* rhombohedral indium metal (space group R-3m, rhombohedral): DFT-r2SCAN ε_2^inter(0.5 eV) 0.81, ε_2^inter(0.75 eV) 4.3, ε_2^inter(1 eV) 14, ε_2^inter(1.25 eV) 24, ε_2^inter(1.5 eV) 28, ε_2^inter(2 eV) 35